Computed values

BaP2O4H4 (Ccce), neutral vacant Ba site, 44-atom cell, from the pure elements by r²SCAN+rVV10 -> defect formation energy 12.03 eV
LaNi3Cu2 intermetallic (P6/mmm), neutral La interstitial, 36-atom cell by TM -> density of states within about 0.4 eV of the Fermi level 0.602 states/eV per atom